Calculated properties

Formula	Space group	measured	Theory	Remark	Magnetization M [Bohr magnetons per atom]
LiAg<sub>2</sub>AsO<sub>4</sub>	No. 112	-	DFT-r2SCAN	-	0.00
Cu<sub>5</sub>FeGa<sub>2</sub>Rh<sub>4</sub>O<sub>13</sub>	No. 187	-	r2SCAN+U	the magnetic order is undecided	0.00
YFeBC	Pmc21	-	DFT-r2SCAN	-	0.51
CuInO	No. 129	-	DFT-r2SCAN	-	0.00
BaTi2Sb2	I4/mmm	-	DFT-r2SCAN	-	0.00
LaCr<sub>2</sub>B<sub>3</sub>	No. 164	-	DFT-r2SCAN	-	0.00
Ag<sub>3</sub>ZnO<sub>2</sub>	No. 115	-	DFT-r2SCAN	-	0.00
Cr2GaC	P63/mmc	-	DFT-r2SCAN	-	0.01
Li<sub>4</sub>SnTe<sub>4</sub>	No. 41	-	HSEsol	-	0.00
MgVO2	Fd-3m	-	r2SCAN+U	-	0.00
NiFe<sub>2</sub>O<sub>4</sub>	No. 91	NiFe2O4 (inverse spinel, Fd-3m): saturation moment per atom 0.343 μB (0 K)	DFT-HSE06	-	0.29
ZrNiCu<sub>2</sub>	No. 12	-	DFT-r2SCAN	-	0.00
HfZrPt<sub>2</sub>GeSi	No. 11	-	r2SCAN+D4	-	0.00
CuSe2O5	C2/c	-	r2SCAN+U+rVV10	-	0.00
B2 CoGa	No. 221	-	DFT-r2SCAN	-	0.00
SrCd<sub>2</sub>Te<sub>2</sub>O<sub>7</sub>	No. 5	-	DFT-r2SCAN	-	0.00